First-principles data

Crystal, Case, Functional, Shortest bond from adsorbate N to surface Ir [Å], N-H bond length within the adsorbate [Å], N-N bond length within the adsorbate [Å]
NH2NH coadsorbed with EtCp on Ir(111) (EtCp preadsorbed at 1.9 nm⁻²), 1.61 nm² cell, rev-vdW-DF2, 2.11, 1.03, 1.45